DFT results

| Crystal | Space group | Case | Method | Result |
|---|---|---|---|---|
| HfV2Ga4 | I4/mmm | - | r2SCAN+SOC | density of states within about 0.2 eV of the Fermi energy 0.331 states/eV per atom |
| A15 Nb3Au | - | biaxial ε∥ = +3%, (111) plane | r2SCAN+SOC | density of states within about 0.2 eV of the Fermi energy 1.337 states/eV per atom; total energy per atom referenced to zero strain 19.53 meV/atom; mean in-plane stress σ∥ (positive = tensile) 6.016 GPa |
| ordered Ta0.5Nb0.5As0.5P0.5 | Pmm2 | - | HSE06 | density of states within about 0.2 eV of the Fermi energy 0.081 states/eV per atom; G_VRH 115.8 GPa; modulus of elasticity (Hill average) 291.5 GPa; polycrystalline Poisson's ratio ν (Hill average) 0.259; polycrystalline longitudinal elastic wave velocity vl 6.088 km/s; speed of sound (shear waves, polycrystal) 3.472 km/s |
| Ag2CdPbTe4 | I-42m | - | PBEsol | density of states within about 0.2 eV of the Fermi energy 0.274 states/eV per atom; G_VRH 10.96 GPa; modulus of elasticity (Hill average) 30.29 GPa; c11 52.15 GPa; c12 38.53 GPa; c13 38.44 GPa |
| Ta5Pb | Cmmm | - | OFR2 | density of states within about 0.2 eV of the Fermi energy 0.703 states/eV per atom |
| HgSbP | Cm | ε_[010] = -0.8%, uniaxial | HSE12s | density of states within about 0.2 eV of the Fermi energy 0.049 states/eV per atom |
| Ag4Pt2GaGe | P-6m2 | constrained to the Mg4Pt2GaGe lattice | r2SCAN+SOC | density of states within about 0.2 eV of the Fermi energy 0.413 states/eV per atom |
| Zr3Mg | Pmmm | - | r2SCAN-L | density of states within about 0.2 eV of the Fermi energy 1.065 states/eV per atom |
| NbCu2 | P6/mmm | constrained to the NbAu2 lattice | r2SCAN | density of states within about 0.2 eV of the Fermi energy 0.367 states/eV per atom; average vF 4.221 10⁵ m/s; unscreened plasma energy averaged over polarisation directions 3.841 eV; free-carrier plasma energy in the ab plane 1.911 eV; bare c-axis plasma frequency ωp,c 6.079 eV; ρ × λ (directional average) 21.51 10⁻¹⁶ Ω m² |
| YNi | Pm-3m | constrained to the YPt lattice | r2SCAN+rVV10 | density of states within about 0.2 eV of the Fermi energy 0.707 states/eV per atom; average vF 6.085 10⁵ m/s; maximum local spin moment 0.000 μ_B; unscreened plasma energy averaged over polarisation directions 5.894 eV; ρ × λ (directional average) 8.867 10⁻¹⁶ Ω m² |
| LaCuGa2Al4 | P4/mmm | on the lattice of LaAuGa2Al4 | HSE06 | density of states within about 0.2 eV of the Fermi energy 0.210 states/eV per atom |
| WVRu6 | P-6m2 | - | HSEsol | density of states within about 0.2 eV of the Fermi energy 0.988 states/eV per atom |